Pb6PrLi (space group P63/mmc) was studied in r²SCAN, where its ρ_calc equals 9.90 g/cm³, its ΔE vs. competing phases equals 20 meV atom⁻¹ and its total DOS at the Fermi energy equals 0.48 per eV per atom.
Within GGA-PBE, Sn5Pt5Ta4 (space group I-4) is found to have a ρ_calc of 12.40 g/cm³ and a cohesive energy of 5.91 eV per atom.
Within r2SCAN+rVV10, SnPb2C12F6 (space group P1) is found to have a ρ_calc of 5.10 g/cm³, a ΔE vs. competing phases of 30 meV atom⁻¹, a cohesive energy of 6.18 eV per atom and a total DOS at the Fermi energy of 0.00 per eV per atom.
Within r2SCAN+U, copper metavanadate (space group P-1) is found to have a ρ_calc of 3.93 g/cm³ and a ΔE vs. competing phases of -22 meV atom⁻¹.
Within r²SCAN, Co4V5Ge4 (space group I-42m) is found to have a ρ_calc of 7.46 g/cm³, a ΔE vs. competing phases of 64 meV atom⁻¹, a cohesive energy of 4.73 eV per atom and a total DOS at the Fermi energy of 0.43 per eV per atom.
Within r2SCAN+rVV10, MoMnCl6 (space group R-3) is found to have a ρ_calc of 3.41 g/cm³, a ΔE vs. competing phases of 27 meV atom⁻¹, a cohesive energy of 3.50 eV per atom and a total DOS at the Fermi energy of 0.12 per eV per atom.
Sr3P2S8 (space group R-3m) was studied in r2SCAN+rVV10, where its ρ_calc equals 3.21 g/cm³, its ΔE vs. competing phases equals 82 meV atom⁻¹ and its cohesive energy equals 4.24 eV per atom.
Within r²SCAN, Ga2Ni5Mg3H3 (space group Amm2) is found to have a ρ_calc of 6.09 g/cm³, a ΔE vs. competing phases of 83 meV atom⁻¹, a cohesive energy of 3.40 eV per atom and a total DOS at the Fermi energy of 0.29 per eV per atom.
ThAsTe (space group P4/nmm) was studied in r2SCAN+rVV10, where its ρ_calc equals 8.81 g/cm³, its ΔE vs. competing phases equals 12 meV atom⁻¹, its cohesive energy equals 5.37 eV per atom and its total DOS at the Fermi energy equals 0.21 per eV per atom.
AlHTe (space group R-3) was studied in r²SCAN, where its ρ_calc equals 3.51 g/cm³, its ΔE vs. competing phases equals 51 meV atom⁻¹ and its cohesive energy equals 3.02 eV per atom.
Within r²SCAN, Sc2MgNi2 (space group P4/mbm) (no spin) is found to have a ρ_calc of 4.51 g/cm³, a cohesive energy of 4.17 eV per atom and a total DOS at the Fermi energy of 0.86 per eV per atom.
AlPdGd (space group Pnma) was studied in r²SCAN, where its ρ_calc equals 7.98 g/cm³, its ΔE vs. competing phases equals -48 meV atom⁻¹, its cohesive energy equals 4.77 eV per atom and its total DOS at the Fermi energy equals 0.46 per eV per atom.